DFT results

With PBEsol, we obtain for tetragonal ScNi2Si3 [I4/mmm, No. 139] a D_calc of 4.92 g cm⁻³, an E_hull (compound itself excluded from the hull) of 24 meV/atom and a total DOS at the Fermi energy of 0.50 per eV per atom.